Calculated properties

When Mo_i in c-silicon is calculated with HSE06 (remark: a lower state may be missing; this method missed its lab check on levels), the zero-phonon transition energy for electron capture by the q = +1 defect is 0.83 eV, the reorganisation energy λ for electron capture by a centre of charge +1 is 0.09 eV, the mean energy of the phonons coupled to electron capture by a center of charge +1 is 37 meV, the S (Huang–Rhys, lower bound) for e⁻ capture at q = +1 is 2.4, the classical activation energy for non-radiative electron capture by a centre of charge +1 is 1.49 eV and the E_em (radiative e⁻ capture, initial charge +1) is 0.74 eV.
When Mn_i in 2H-tungsten disulfide is calculated with DD-RSH-CAM (remark: a lower state may be missing; this method missed its lab check on levels), the zero-phonon line (ZPL) for hole capture at q = +1 is 1.04 eV, the relaxation energy E_rel (hole capture, initial charge +1) is 0.01 eV, the emission peak energy for radiative hole capture in charge state +1 is 1.02 eV and the 300 K emission peak width (FWHM) for capture of a VBM hole by the +1 charge state is 0.06 eV.
When B_N in silicon carbodiimide nitride (Si2CN4) [Aea2, #41] (on the 8b site with 1 C neighbours at a mean 1.21 Å) is calculated with HSE06, the zero-phonon line (ZPL) for hole capture at q = 0 is 3.06 eV, the relaxation energy E_rel (hole capture, initial charge 0) is 2.49 eV, the avg. phonon energy (h⁺ capture at q = 0) is 60 meV, the lower bound on the Huang–Rhys factor S for hole capture in charge state 0 is 41.4 and the ΔE_b (classical, nonradiative hole capture, q = 0) is 0.03 eV.
When Cu_Ti in cubic strontium titanate [Pm-3m, #221] is calculated with DD-RSH-CAM (remark: this method missed its lab check on levels), the zero-phonon transition energy for electron capture by the q = -1 defect is 2.98 eV, the reorganisation energy λ for electron capture by a centre of charge -1 is 1.30 eV, the mean energy of the phonons coupled to electron capture by a center of charge -1 is 91 meV, the S (Huang–Rhys, lower bound) for e⁻ capture at q = -1 is 14.4, the classical activation energy for non-radiative electron capture by a centre of charge -1 is 0.54 eV and the E_em (radiative e⁻ capture, initial charge -1) is 1.68 eV.
We ran DD-RSH-CAM on P_W in 2H-tungsten diselenide (remark: a charge may not be stable; this method missed its lab check on levels) and found that its zero-phonon transition energy for electron capture by the q = 0 defect is 0.99 eV, its reorganisation energy λ for electron capture by a centre of charge 0 is 0.04 eV, its E_em (radiative e⁻ capture, initial charge 0) is 0.95 eV and its emission bandwidth at 300 K for electron capture by a center of charge 0 is 0.11 eV.
We ran HSE06 on B on O's site in alpha-Al2O3 [R-3c] and found that its zero-phonon line (ZPL) for hole capture at q = +1 is 4.27 eV, its relaxation energy E_rel (hole capture, initial charge +1) is 1.55 eV, its avg. phonon energy (h⁺ capture at q = +1) is 92 meV, its lower bound on the Huang–Rhys factor S for hole capture in charge state +1 is 16.9, its ΔE_b (classical, nonradiative hole capture, q = +1) is 1.19 eV and its emission peak energy for radiative hole capture in charge state +1 is 2.72 eV.
We ran r2SCAN with HSE06 band edges on Ta_i in yttrium aluminum garnet (YAG) (remark: a lower state may be missing; an unsure finite-size correction) and found that its zero-phonon transition energy for electron capture by the q = +5 defect is 3.31 eV, its reorganisation energy λ for electron capture by a centre of charge +5 is 1.06 eV, its mean energy of the phonons coupled to electron capture by a center of charge +5 is 75 meV, its S (Huang–Rhys, lower bound) for e⁻ capture at q = +5 is 14.1, its classical activation energy for non-radiative electron capture by a centre of charge +5 is 1.19 eV and its emission bandwidth at 300 K for electron capture by a center of charge +5 is 0.70 eV.
When Re_Si in β-silicon nitride is calculated with DD-RSH-CAM, the zero-phonon line (ZPL) for hole capture at q = -1 is 4.12 eV, the relaxation energy E_rel (hole capture, initial charge -1) is 0.67 eV, the avg. phonon energy (h⁺ capture at q = -1) is 100 meV, the lower bound on the Huang–Rhys factor S for hole capture in charge state -1 is 6.6, the ΔE_b (classical, nonradiative hole capture, q = -1) is 4.49 eV and the emission peak energy for radiative hole capture in charge state -1 is 3.46 eV.